DFT results

tetragonal Pt2AgAu5 (space group I4/mmm, #139), -2% uniaxial deformation along [110]
functional: PET-OMAD-S (machine-learned potential)
E_strain: 1.053 meV atom⁻¹
uniaxial normal stress (compression negative): -1.025 GPa

orthorhombic Bi2GeO5 (space group Cmc21, #36), +0.75% biaxial strain parallel to (100)
functional: DFT (r2SCAN)
E_strain: 0.535 meV atom⁻¹
average in-plane stress (σ_xx + σ_yy)/2 (tensile > 0): 0.756 GPa

rhombohedral As2SSe2 (space group R-3m, #166), -1.5% biaxial strain parallel to (0001)
functional: DFT (LDA)
E_strain: 4.214 meV atom⁻¹
average in-plane stress (σ_xx + σ_yy)/2 (tensile > 0): -2.211 GPa

monoclinic Rb2PdAsP (space group P21/m, #11), +1.2% biaxial strain parallel to (001)
functional: DFT (PBEsol)
E_strain: 0.748 meV atom⁻¹
average in-plane stress (σ_xx + σ_yy)/2 (tensile > 0): 0.341 GPa

orthorhombic HfTiSi2O8 (space group C222, #21), -2.25% uniaxial deformation along [010]
functional: DFT (PBEsol)
E_strain: 3.681 meV atom⁻¹
uniaxial normal stress (compression negative): -4.878 GPa

h-BN, sheared by +4.5% between the [11-20] and [1-100] axes
functional: r2SCAN+rVV10
E_strain: 20.25 meV atom⁻¹
shearing stress: 16.32 GPa

trigonal BiTeF (space group P3m1, #156), +1.6% uniaxial deformation along [11-20]
functional: r2SCAN+D3(BJ)
E_strain: 1.299 meV atom⁻¹
uniaxial normal stress (compression negative): 1.047 GPa

1T-PtS2, sheared by +3.38% between the [1-100] and [0001] axes
functional: rev-vdW-DF2
E_strain: 1.903 meV atom⁻¹
shearing stress: 0.943 GPa

tetragonal MgCd4Te5 (space group I-4m2, #119), -1% biaxial strain parallel to (001)
functional: DFT (r2SCAN)
E_strain: 0.866 meV atom⁻¹
average in-plane stress (σ_xx + σ_yy)/2 (tensile > 0): -0.403 GPa

monoclinic AuAsO2 (space group P21/m, #11), (001)-plane biaxial strain: +1.6%, cell clamped out of plane
functional: DFT (PBEsol)
E_strain: 2.164 meV atom⁻¹
average in-plane stress (σ_xx + σ_yy)/2 (tensile > 0): 1.420 GPa

trigonal Sr3Ag2Mg2P4 (space group P-3m1, #164), +1% biaxial strain parallel to (10-10)
functional: DFT (PBEsol)
E_strain: 1.671 meV atom⁻¹
average in-plane stress (σ_xx + σ_yy)/2 (tensile > 0): 1.163 GPa

monoclinic RuSe2 (space group C2/m, #12), sheared by +1.2% between the [001] and [010] axes
functional: rVV10
E_strain: 0.571 meV atom⁻¹
shearing stress: 0.723 GPa

monoclinic CsLiSnBr4Cl2 (space group C2, #5), -3% biaxial strain parallel to (001)
functional: DFT (r2SCAN)
E_strain: 5.193 meV atom⁻¹
average in-plane stress (σ_xx + σ_yy)/2 (tensile > 0): -0.814 GPa

monoclinic Cu2CdSiS2Te2 (space group C2, #5), +1% uniaxial deformation along [001]
functional: r2SCAN+D3(BJ)-ATM
E_strain: 0.349 meV atom⁻¹
uniaxial normal stress (compression negative): 0.492 GPa

wurtz-stannite Ag2ZnSiS4, +2% biaxial strain parallel to (001)
functional: DFT (PBEsol)
E_strain: 5.674 meV atom⁻¹
average in-plane stress (σ_xx + σ_yy)/2 (tensile > 0): 2.224 GPa

A-type Y2O3 (space group P-3m1, #164), sheared by +3.6% between the [0001] and [11-20] axes
functional: MACE-MPA-0+D3(BJ) (machine-learned potential)
E_strain: 4.841 meV atom⁻¹
shearing stress: 3.171 GPa

Rb2Li2TeSe (space group Imma), +2% uniaxial strain along [001]
functional: DFT (PBEsol)
E_strain: 0.777 meV atom⁻¹
uniaxial normal stress (compression negative): 0.423 GPa

orthorhombic Al2PAsO8 (space group Cmmm, #65), sheared by +2.4% between the [001] and [100] axes
functional: PET-MAD-S 1.6 (machine-learned potential)
E_strain: 3.712 meV atom⁻¹
shearing stress: 5.885 GPa

monoclinic MgGa2Se2Te2 (space group C2, #5), (100)-plane biaxial strain: +2%, cell clamped out of plane
functional: BEEF-vdW
E_strain: 4.376 meV atom⁻¹
average in-plane stress (σ_xx + σ_yy)/2 (tensile > 0): 1.189 GPa

tetragonal SnCd4Se5 (space group I-4, #82), +3% biaxial strain parallel to (001)
functional: r2SCAN+rVV10+SOC
E_strain: 4.255 meV atom⁻¹
average in-plane stress (σ_xx + σ_yy)/2 (tensile > 0): 0.728 GPa

chalcopyrite CuGaTe2 (space group I-42d, #122), ε = +3% along [110], all other strain components zero
functional: DFT (PBEsol)
E_strain: 7.034 meV atom⁻¹
uniaxial normal stress (compression negative): 2.731 GPa

huanzalaite (MgWO4), (001)-plane biaxial strain: +1.6%, cell clamped out of plane
functional: DFT (r2SCAN)
E_strain: 5.477 meV atom⁻¹
average in-plane stress (σ_xx + σ_yy)/2 (tensile > 0): 4.789 GPa

monoclinic In4NSbPAs (space group Cm, #8), +0.75% uniaxial deformation along [010]
functional: optB88-vdW
E_strain: 0.150 meV atom⁻¹
uniaxial normal stress (compression negative): 0.173 GPa

Ca2AuO2Br (space group R-3m), -1.5% biaxial strain in the (0001) plane
functional: AM05
E_strain: 3.644 meV atom⁻¹
average in-plane stress (σ_xx + σ_yy)/2 (tensile > 0): -1.891 GPa

Y2ScInN4 (space group Cmmm), +2.4% biaxial strain in the (001) plane, other dimensions held
functional: DFT (r2SCAN)
E_strain: 19.94 meV atom⁻¹
average in-plane stress (σ_xx + σ_yy)/2 (tensile > 0): 9.397 GPa

trigonal CdHg5Te6 (space group P3m1, #156), ε = +1.6% along [0001], all other strain components zero
functional: DFT (LDA)
E_strain: 1.958 meV atom⁻¹
uniaxial normal stress (compression negative): 1.162 GPa

orthorhombic NbGa (space group Cmcm, #63), -1.5% biaxial strain parallel to (010)
functional: SevenNet-0 (machine-learned potential)
E_strain: 5.524 meV atom⁻¹
average in-plane stress (σ_xx + σ_yy)/2 (tensile > 0): -3.569 GPa

trigonal Zn3S2Te (space group P3m1, #156), -0.5% biaxial strain parallel to (0001)
functional: DFT (PBEsol)
E_strain: 0.731 meV atom⁻¹
average in-plane stress (σ_xx + σ_yy)/2 (tensile > 0): -0.667 GPa

tetradymite-type Bi2Se2Te, -0.75% biaxial strain parallel to (0001)
functional: r2SCAN+D3(BJ)
E_strain: 0.880 meV atom⁻¹
average in-plane stress (σ_xx + σ_yy)/2 (tensile > 0): -0.615 GPa

tetragonal AgCu2AsTe4 (space group I-42m, #121), -0.8% biaxial strain parallel to (001)
functional: hybrid DFT (HSE06)
E_strain: 0.651 meV atom⁻¹
average in-plane stress (σ_xx + σ_yy)/2 (tensile > 0): -0.463 GPa

orthorhombic Mo3Cr (space group Immm, #71), +1% biaxial strain parallel to (001)
functional: SevenNet-0 (machine-learned potential)
remark: doubtful: it relaxed to a cell whose proportions differ from the given one's by over 8%
E_strain: 1.911 meV atom⁻¹
average in-plane stress (σ_xx + σ_yy)/2 (tensile > 0): 2.070 GPa

monoclinic RuPSe (space group P21/c, #14), +2.25% biaxial strain parallel to (001)
functional: DFT (r2SCAN)
E_strain: 19.72 meV atom⁻¹
average in-plane stress (σ_xx + σ_yy)/2 (tensile > 0): 8.172 GPa